First-principles data

hexagonal ScTi3In3 in P63/m, hexagonal, (0001)-oriented surface, 9.4 Å slab; PET-MAD-S 1.6 (machine-learned potential); E_surf 1.25 J m-2
rhombohedral CuCoS2 in R-3m, rhombohedral, (11-20)-oriented surface, 5.0 Å slab; MACE-MPA-0 (machine-learned potential); E_surf 0.64 J m-2
orthorhombic NiO2F in C2221, orthorhombic, (110)-oriented surface, 11.9 Å slab; HSE06 (remark: doubtful: it includes the strain energy of another functional's geometry); E_surf -2.17 J m-2
monoclinic Zn6S5Se in C2, monoclinic, (100)-oriented surface, 11.5 Å slab; PET-OMat-S (machine-learned potential); E_surf 0.41 J m-2
hexagonal AuIn in P63/mmc, hexagonal, (10-10)-oriented surface, 3.7 Å slab; PET-OMat-S (machine-learned potential); E_surf 0.46 J m-2
tetragonal ordered Ga0.2Al0.8Sb in I-4m2, tetragonal, (100)-oriented surface, 8.7 Å slab; HSE06; E_surf 0.60 J m-2
Sc2PdCuAl4 in Amm2, (010) surface, 10.3 Å film; HSE06 (remark: doubtful: it includes the strain energy of another functional's geometry); E_surf 1.70 J m-2
YTaAl in P4/nmm, (100) surface, 6.1 Å film; HSE06 (remark: doubtful: it includes the strain energy of another functional's geometry); E_surf 1.85 J m-2
trigonal K2PdNiH6 in P-3m1, trigonal, (11-20)-oriented surface, 5.6 Å slab; PET-OMat-S (machine-learned potential); E_surf 0.27 J m-2
Mg3S2Se in Cc, (010) surface, 12.2 Å film; GGA-PBEsol; E_surf 0.56 J m-2
MgCdZn3Te5 in Imm2, (100) surface, 6.6 Å film; MS0 (remark: doubtful: it includes the strain energy of another functional's geometry); E_surf 0.32 J m-2
CaMgGa2 in Fm-3m, (110) surface, 9.8 Å film; SG4 (remark: doubtful: it includes the strain energy of another functional's geometry); E_surf 0.81 J m-2
cubic MgAgP in F-43m, cubic, (110)-oriented surface, 10.7 Å slab; HSE06; E_surf 0.72 J m-2
rhombohedral CoNi2Zn in R-3m, rhombohedral, (11-20)-oriented surface, 3.8 Å slab; HSE06 (remark: doubtful: it includes the strain energy of another functional's geometry); E_surf 1.33 J m-2
rhombohedral MgTiN2 in R-3m, rhombohedral, (10-10)-oriented surface, 4.3 Å slab; GGA-PBEsol; E_surf 2.92 J m-2
hexagonal ScTe in P63/mmc, hexagonal, (11-20)-oriented surface, 6.1 Å slab; HISS (remark: doubtful: it includes the strain energy of another functional's geometry); E_surf 0.68 J m-2
Sr2TaO4 in I4/mmm, (100) surface, 10.0 Å film; GGA-PBEsol; E_surf 1.03 J m-2
RbSb in P212121, (001) surface, 19.1 Å film; optB86b-vdW (remark: doubtful: it includes the strain energy of another functional's geometry); E_surf 0.24 J m-2
tetragonal ScZr4In5 in P4/mmm, tetragonal, (101)-oriented surface, 9.3 Å slab; r²SCAN; E_surf 1.54 J m-2
NiHfAs2 in Pnma, (001) surface, 13.0 Å film; r²SCAN; E_surf 1.30 J m-2
orthorhombic NaBi3O4Br2 in Amm2, orthorhombic, (110)-oriented surface, 7.8 Å slab; r²SCAN; E_surf 0.60 J m-2
rhombohedral Nb3W2Mo2 in R-3m, rhombohedral, (10-11)-oriented surface, 11.5 Å slab; PET-OMAD-S (machine-learned potential); E_surf 3.24 J m-2
orthorhombic ordered Cd0.6Hg0.4Se0.2Te0.8 in Imm2, orthorhombic, (100)-oriented surface, 6.8 Å slab; r²SCAN; E_surf 0.25 J m-2
anti-rutile Ti2N, (110)-oriented surface, 13.9 Å slab; HSE06 (remark: doubtful: it includes the strain energy of another functional's geometry); E_surf 2.62 J m-2